- pristine molybdenum (110) substrate, surface Mo atom (bonded to 10 Mo, and to C of the adsorbate; level with the adsorbate-free surface's top heavy atom; one of 2 alike) beside intact adsorbed SiPh(OMe)3, surface coverage 0.65 nm⁻²: r2SCAN ΔSCF on r2SCAN+rVV10 geometries (remark: its lab check passed, but had no case like this) Mo 3d5/2 binding energy (referenced to the Fermi level, calibrated to one measured line) 227.69 eV, ΔBE(Mo 3d5/2) vs. the substrate peak -0.21 eV, initial-state contribution to the Mo 3d5/2 core-level shift relative to the substrate peak -0.10 eV, final-state (screening) contribution to the Mo 3d5/2 binding energy shift from the substrate line -0.11 eV